Computed values

Crystal; Symmetry; Method; Remark; Result
LiBC4As4; P-43m; AK13; doubtful; electron effective mass 1.77 electron masses
HfCuIn; No. 71; EV93; -; calculated band gap 0.00 eV